Computed values

According to optB88-vdW//rev-vdW-DF2, dissociation of adsorbed B2 into 2 adsorbed B atoms on Ru(101̄5) (remark: not checked against measurements) has a reaction energy for separately adsorbed reactants and products of -0.78 eV. According to rev-vdW-DF2, the reaction CH2CHC(O)CHCHCCH* + O* → CHCHC(O)CHCHCCH* + OH* on Mo(110) (remark: not checked against measurements) has a reaction energy for separately adsorbed reactants and products of 0.48 eV.